Task: estimate the TM result for tetragonal BaPt₃B (space group P4mm).
Answer: formation energy -0.40 eV per atom

Task: estimate the LDA result for orthorhombic MnPd₁₁ (space group Immm) (FM spin arrangement) (remark: doubtful: it includes the strain energy of another functional's geometry).
Answer: formation energy -0.02 eV per atom

Q: What does HSE06+D3(BJ) give for trigonal Zr₂TiSe₃Te₃ (space group P3m1) (remark: doubtful: it includes the strain energy of another functional's geometry)?
A: The formation energy is -1.20 eV per atom.

Q: What does PET-OMAD-S (machine-learned potential) give for Cs6RbKCu4P4 (space group Cm)?
A: The formation energy is -0.29 eV per atom.

Q: What does PET-OMat-S (machine-learned potential) give for hexagonal Ni₆ZnIn (space group P-6m2)?
A: The formation energy is -0.07 eV per atom.

Task: estimate the HSE result for triclinic V₂MoSe₆ (space group P-1) (remark: doubtful: it includes the strain energy of another functional's geometry).
Answer: formation energy -0.68 eV per atom

Q: What does vdW-DF give for tetragonal B₅PBi₂Sb₂ (space group I-4m2)?
A: The formation energy is 0.49 eV per atom.

Q: What does GGA-PBEsol give for Hf2NbVN4 (space group P-1) (P-1 order with 60% unlike pairs)?
A: The formation energy is -1.61 eV per atom.